[SevenNet-l3i5+D3(BJ) (machine-learned potential)] In3GaSe2S2 (Cm), neutral In vacancy (next to 1 Ga, 1 S and 2 Se), 24-atom cell, from the pure elements: formation enthalpy = 2.16 eV
[MS-PBEl] MgZrPdAg (F-43m, #216), V_{Mg}× defect, 32-atom host supercell, chemical potentials taken from the elemental phases (remark: doubtful: it includes the strain energy of another functional's geometry): formation enthalpy = 2.49 eV
[PET-OMat-S (machine-learned potential)] Y2Pd4Ga3Ge (P-4m2, #115), Y_{Pd}× defect (site 1 of 3), 30-atom host supercell, chemical potentials taken from the elemental phases: formation enthalpy = 1.30 eV
[BEEF-vdW] NbRu2Cu (P4/mmm), neutral Ru vacancy, 32-atom cell, from the pure elements (remark: doubtful: it includes the strain energy of another functional's geometry): formation enthalpy = 1.32 eV
[PBEsol] W3Ru3Pt2 (Pmmm, #47), V_{Pt}× defect, 32-atom host supercell, chemical potentials taken from the elemental phases: formation enthalpy = 4.11 eV
[PET-OMat-S (machine-learned potential)] MgPb3Sn2Te6 (P-1), neutral Te vacancy (next to 3 Pb and 3 Sn), 36-atom cell, from the pure elements: formation enthalpy = 1.89 eV
[r2SCAN] Zr2AuAg (P4/mmm, #123), C_{i}× defect, 32-atom host supercell, chemical potentials taken from the elemental phases: formation enthalpy = -0.58 eV
[MS2] InGa6P3As4 (P1, #1), V_{Ga}× defect (site 6 of 6), 28-atom host supercell, chemical potentials taken from the elemental phases (remark: doubtful: it includes the strain energy of another functional's geometry): formation enthalpy = 3.89 eV
[PET-OMat-S (machine-learned potential)] SnSi3C2Ge2 (C2, #5), V_{Sn}× defect, 32-atom host supercell, chemical potentials taken from the elemental phases: formation enthalpy = 1.73 eV
[PET-OMAD-S (machine-learned potential)] La3Ru2 (R-3c), neutral La vacancy, 30-atom cell, La-rich: formation enthalpy = 2.03 eV
[PBEsol] Ba4Ca5 (I4/mmm, #139), Ca_{i}× defect, 27-atom cell, Ca-rich growth conditions: formation enthalpy = 1.48 eV
[r2SCAN] Zr4NiCu (P4/mcc, #124), V_{Cu}× defect, 24-atom host supercell, chemical potentials taken from the elemental phases: formation enthalpy = 1.21 eV
[r2SCAN+D4] SiAs, neutral Si vacancy (site 3 of 3) in a sheet, 36-atom cell, As-rich: formation enthalpy = 2.15 eV
[TM] ZnNbF6 (P312, #149), O_{i}× defect, 24-atom host supercell, chemical potentials taken from the elemental phases (remark: doubtful: it includes the strain energy of another functional's geometry): formation enthalpy = -4.06 eV
[r2SCAN] double perovskite Sm2MnNiO6, Ni_{Mn}× defect, 40-atom host supercell, chemical potentials taken from the elemental phases (remark: doubtful: it includes the strain energy of another functional's geometry): formation enthalpy = 3.40 eV
[LDA] HgZnTe2 (P1, #1), V_{Te}× defect (site 1 of 6), 24-atom host supercell, chemical potentials taken from the elemental phases (remark: doubtful: it includes the strain energy of another functional's geometry): formation enthalpy = 2.24 eV
[mBEEF] CaBi2ZrO6 (R3, #146), Zr_{Bi}× defect (site 2 of 2), 30-atom host supercell, chemical potentials taken from the elemental phases (remark: doubtful: it includes the strain energy of another functional's geometry): formation enthalpy = -5.32 eV
[OFR2] Nb2Ru (P-3m1, #164), V_{Nb}× defect (next to 2 Nb and 6 Ru), 54-atom cell, Ru-rich growth conditions (remark: doubtful: it includes the strain energy of another functional's geometry): formation enthalpy = 2.66 eV
[r2SCAN+SOC] Sr2LaRh (Cm, #8), Rh_{i}× defect, 36-atom host supercell, chemical potentials taken from the elemental phases (remark: doubtful: it includes the strain energy of another functional's geometry): formation enthalpy = -1.20 eV
[r2SCAN+D3(BJ)+SOC] Hf4Se5Te3 (Pm), neutral Te interstitial, 24-atom cell, from the pure elements (remark: doubtful: it includes the strain energy of another functional's geometry): formation enthalpy = 2.73 eV
[PBEsol] KNaHg2Br6 (R-3, #148), V_{Br}× defect, 40-atom host supercell, chemical potentials taken from the elemental phases: formation enthalpy = 2.20 eV
[r2SCAN+D3(BJ)-ATM] RbK2LaI6 (R3), neutral La-on-K antisite (site 1 of 2), 30-atom cell, from the pure elements: formation enthalpy = 1.88 eV
[MACE-MPA-0 (machine-learned potential)] CsRbPtC2 (P3m1, #156), V_{Cs}× defect, 30-atom host supercell, chemical potentials taken from the elemental phases: formation enthalpy = 1.05 eV
[LDA] Cs4HgP2 (R-3m), neutral P-on-Hg antisite, 28-atom cell, from the pure elements (remark: doubtful: it includes the strain energy of another functional's geometry): formation enthalpy = 0.68 eV
[PBEsol] VRuMo2O10 (P4, #75), Vac_{O}× defect (next to 2 Ru), 28-atom host supercell, chemical potentials taken from the elemental phases: formation enthalpy = 3.62 eV
[r2SCAN+SOC] Hg3S2Se (Cm, #8), V_{Hg}× defect (next to 3 S and 1 Se), 36-atom host supercell, chemical potentials taken from the elemental phases (remark: doubtful: it includes the strain energy of another functional's geometry): formation enthalpy = 2.44 eV
[PBEsol] Ta3MoAs4P4 (Cm, #8), V_{As}× defect (site 2 of 4), 36-atom host supercell, chemical potentials taken from the elemental phases: formation enthalpy = 1.57 eV
[r2SCAN] Pb4Cd3SnSe8 (Pm), neutral Li interstitial, 32-atom cell, from the pure elements: formation enthalpy = -0.37 eV
[optB86b-vdW] ZrRhCuSi2 (I-4m2), neutral Zr-on-Cu antisite, 25-atom cell, from the pure elements (remark: doubtful: it includes the strain energy of another functional's geometry): formation enthalpy = 0.42 eV
[AM05] YScCTe (P63mc), neutral C interstitial, 32-atom cell, from the pure elements (remark: doubtful: it includes the strain energy of another functional's geometry): formation enthalpy = 0.34 eV
[PET-MAD-S 1.6 (machine-learned potential)] Hf2Zr2Al3 (Cmmm, #65), Al_{Hf}× defect, 28-atom host supercell, chemical potentials taken from the elemental phases: formation enthalpy = 0.58 eV
[r2SCAN+D4] MgCd6ZnS8 (P-42m, #111), Mg_{Cd}× defect (site 1 of 3), 32-atom host supercell, chemical potentials taken from the elemental phases (remark: doubtful: it includes the strain energy of another functional's geometry): formation enthalpy = -1.71 eV